Task: estimate the GGA-PBEsol result for Cr2WHfN4 (No. 156) (biaxially strained by -3% in the (0001) plane) (remark: doubtful).
Answer: εzz (z normal to the (0001) plane) 1.604 %

Q: What does GGA-PBEsol give for beta-tridymite SiO2 (biaxially strained by -2.4% in the (0001) plane)?
A: The εzz (z normal to the (0001) plane) is 1.865 %.

Task: estimate the GGA-PBE result for ordered In0.4Ga0.6Sb (No. 160) (biaxially strained by -1% in the (0001) plane).
Answer: εzz (z normal to the (0001) plane) 0.542 %

Task: estimate the GGA-PBEsol result for HfN (No. 194) (biaxially strained by +1% in the (0001) plane).
Answer: εzz (z normal to the (0001) plane) -0.440 %

Q: What does rev-vdW-DF2 give for CrVSe2Te2 (No. 187) (biaxially strained by +1.5% in the (0001) plane)?
A: The εzz (z normal to the (0001) plane) is -1.303 %.

Task: estimate the PBE+D3(BJ) result for beta-GaS (P63/mmc) (+1.5% biaxial strain in the (0001) plane).
Answer: εzz (z normal to the (0001) plane) -0.774 %

Q: What does GGA-PBE give for Hf2Zr2N3 (R3m) (+1.6% biaxial strain in the (0001) plane)?
A: The εzz (z normal to the (0001) plane) is -1.045 %.

Task: estimate the rev-vdW-DF2 result for NbWTe4 (No. 187) (biaxially strained by +1% in the (0001) plane).
Answer: εzz (z normal to the (0001) plane) -0.698 %

Q: What does GGA-PBE give for In2AlGaO6 (R3) (+1.2% biaxial strain in the (0001) plane)?
A: The εzz (z normal to the (0001) plane) is -0.959 %.

Q: What does GGA-PBE give for ordered Sn0.125Si0.375Ge0.5 (No. 160) (biaxially strained by -2.25% in the (0001) plane)?
A: The εzz (z normal to the (0001) plane) is 1.032 %.

Task: estimate the PBE+D3(BJ) result for WMoS4 (R3m) (+2.4% biaxial strain in the (0001) plane).
Answer: εzz (z normal to the (0001) plane) -1.210 %

Q: What does PBE+D3(BJ) give for WVS4 (P-6m2) (-2% biaxial strain in the (0001) plane)?
A: The εzz (z normal to the (0001) plane) is 0.587 %.

Task: estimate the GGA-PBEsol result for CdGeO3 (No. 167) (biaxially strained by +2% in the (0001) plane).
Answer: εzz (z normal to the (0001) plane) -1.329 %

Task: estimate the GGA-PBEsol result for In2GaTe2Se (No. 156) (biaxially strained by -3% in the (0001) plane).
Answer: εzz (z normal to the (0001) plane) 3.741 %

Task: estimate the GGA-PBE result for HfAlC2 (No. 166) (biaxially strained by +2% in the (0001) plane).
Answer: εzz (z normal to the (0001) plane) -1.466 %

Task: estimate the PBE+D3(BJ) result for TaMoSSe3 (No. 156) (biaxially strained by -1% in the (0001) plane).
Answer: εzz (z normal to the (0001) plane) 0.313 %